{"formula": "orthorhombic YNiAl3(010)", "sg": "Pnma, #62", "case": "thickness t = 4.0 Å", "xc": "PBEsol", "surface energy [J/m²]": 1.63}
{"formula": "tetragonal Ti2FeIn(110)", "sg": "P4/mmm, #123", "case": "thickness t = 6.1 Å", "xc": "SevenNet-0 (machine-learned potential)", "surface energy [J/m²]": 1.53}
{"formula": "hexagonal HfOsAs(10-10)", "sg": "P-62m, #189", "case": "thickness t = 22.5 Å", "xc": "optB88-vdW", "remark": "doubtful: it includes the strain energy of another functional's geometry", "surface energy [J/m²]": 1.98}
{"formula": "tetragonal Cd4ZnS4Te(100)", "sg": "I-4m2, #119", "case": "thickness t = 4.1 Å", "xc": "PBEsol", "surface energy [J/m²]": 0.32}
{"formula": "half-Heusler NaCdAs(110)", "case": "thickness t = 13.8 Å", "xc": "HISS", "remark": "doubtful: it includes the strain energy of another functional's geometry", "surface energy [J/m²]": 0.39}
{"formula": "monoclinic AuAgSn2(001)", "sg": "P21/m, #11", "case": "thickness t = 14.1 Å", "xc": "PBEsol", "surface energy [J/m²]": 0.54}
{"formula": "Ga2Al3As4Sb", "sg": "Imm2", "case": "(010) surface, 8.2 Å film", "xc": "LDA", "remark": "doubtful: it includes the strain energy of another functional's geometry", "surface energy [J/m²]": 0.81}
{"formula": "monoclinic InGa2P2Sb(010)", "sg": "Cm, #8", "case": "thickness t = 4.1 Å", "xc": "r2SCAN+D4+SOC", "remark": "doubtful: it includes the strain energy of another functional's geometry", "surface energy [J/m²]": 0.62}
{"formula": "Ag3Br2Cl2", "sg": "P-1", "case": "(110) surface, 9.2 Å film", "xc": "mBEEF", "remark": "doubtful: it includes the strain energy of another functional's geometry", "surface energy [J/m²]": 0.12}
{"formula": "monoclinic HgZn4S2Te3(010)", "sg": "Cm, #8", "case": "thickness t = 4.1 Å", "xc": "r2SCAN", "surface energy [J/m²]": 0.22}
{"formula": "monoclinic La3In2Ga2(001)", "sg": "C2/m, #12", "case": "thickness t = 7.8 Å", "xc": "BLYP", "remark": "doubtful: it includes the strain energy of another functional's geometry", "surface energy [J/m²]": 0.59}
{"formula": "tetragonal Pt4PdZn5(110)", "sg": "P4/mmm, #123", "case": "thickness t = 8.0 Å", "xc": "LDA", "remark": "doubtful: it includes the strain energy of another functional's geometry", "surface energy [J/m²]": 2.16}
{"formula": "rhombohedral InNiO3(11-20)", "sg": "R3c, #161", "case": "thickness t = 10.4 Å", "xc": "HISS", "remark": "doubtful: it includes the strain energy of another functional's geometry", "surface energy [J/m²]": 1.00}
{"formula": "Ti8Ir2Ga", "sg": "C2/m", "case": "(001) surface, 11.9 Å film", "xc": "PBEsol", "surface energy [J/m²]": 2.59}
{"formula": "orthorhombic ZnTe(100)", "sg": "Pmmn, #59", "case": "thickness t = 8.6 Å", "observed": "ZnTe (F-43m): surface energy = 0.56 J/m² ((110) face, fracture energy, fracture experiments)", "xc": "r2SCAN", "surface energy [J/m²]": 0.28}
{"formula": "tetragonal CaCo2B2N(100)", "sg": "I4/mmm, #139", "case": "thickness t = 3.4 Å", "xc": "LDA", "remark": "doubtful: it includes the strain energy of another functional's geometry", "surface energy [J/m²]": 2.45}
{"formula": "Cs2PdI2Cl4", "sg": "I4/mmm", "case": "(100) surface, 16.1 Å film", "xc": "TM", "remark": "doubtful: it includes the strain energy of another functional's geometry", "surface energy [J/m²]": 0.19}
{"formula": "monoclinic Zr2Pt2Ga(100)", "sg": "C2/c, #15", "case": "thickness t = 13.3 Å", "xc": "r2SCAN", "surface energy [J/m²]": 1.95}
{"formula": "Ag4Al3", "sg": "I4/mmm", "case": "(001) surface, 13.9 Å film", "xc": "EAM (force field)", "surface energy [J/m²]": 1.12}
{"formula": "Pt2NiCu3", "sg": "C2/m", "case": "(110) surface, 10.1 Å film", "xc": "GAM", "remark": "doubtful: it includes the strain energy of another functional's geometry", "surface energy [J/m²]": 1.87}
{"formula": "tetragonal HfZrO4(110)", "sg": "I41/amd, #141", "case": "thickness t = 5.3 Å", "xc": "LDA", "remark": "doubtful: it includes the strain energy of another functional's geometry", "surface energy [J/m²]": 2.15}
{"formula": "orthorhombic SrAg2GeS4(001)", "sg": "I222, #23", "case": "thickness t = 11.4 Å", "xc": "LDA", "remark": "doubtful: it includes the strain energy of another functional's geometry", "surface energy [J/m²]": 0.51}
{"formula": "tetragonal SrPdZnGa2(100)", "sg": "I-4m2, #119", "case": "thickness t = 4.4 Å", "xc": "HISS", "remark": "doubtful: it includes the strain energy of another functional's geometry", "surface energy [J/m²]": 0.88}
{"formula": "InGaAsSb", "sg": "P2221", "case": "(110) surface, 4.3 Å film", "xc": "HSE06", "remark": "doubtful: it includes the strain energy of another functional's geometry", "surface energy [J/m²]": 0.37}
{"formula": "hexagonal HfPdNiAl(11-20)", "sg": "P-6m2, #187", "case": "thickness t = 8.3 Å", "xc": "HISS", "remark": "doubtful: it includes the strain energy of another functional's geometry", "surface energy [J/m²]": 2.08}
{"formula": "tetragonal BaPbCl4(101)", "sg": "P4/mmm, #123", "case": "thickness t = 12.2 Å", "xc": "HSE06", "surface energy [J/m²]": 0.16}
{"formula": "orthorhombic Mo2BC(100)", "sg": "Cmcm, #63", "case": "thickness t = 7.7 Å", "xc": "BEEF-vdW", "remark": "doubtful: it includes the strain energy of another functional's geometry", "surface energy [J/m²]": 3.16}
{"formula": "rhombohedral YPt2Pd3(0001)", "sg": "R-3m, #166", "case": "thickness t = 7.0 Å", "xc": "PET-OMAD-S (machine-learned potential)", "surface energy [J/m²]": 1.43}
{"formula": "monoclinic Zr6C5O(010)", "sg": "C2/m, #12", "case": "thickness t = 4.9 Å", "xc": "PBEsol", "surface energy [J/m²]": 3.97}
{"formula": "orthorhombic ZrTaN3(100)", "sg": "Pnma, #62", "case": "thickness t = 5.7 Å", "xc": "LDA", "remark": "doubtful: it includes the strain energy of another functional's geometry", "surface energy [J/m²]": 1.58}
{"formula": "Hf2S", "sg": "P-3m1", "case": "(11-20) surface, 10.3 Å film", "xc": "r2SCAN+SOC", "remark": "doubtful: it includes the strain energy of another functional's geometry", "surface energy [J/m²]": 1.91}
{"formula": "orthorhombic Nb11W(001)", "sg": "Immm, #71", "case": "thickness t = 4.9 Å", "xc": "PBEsol", "surface energy [J/m²]": 2.50}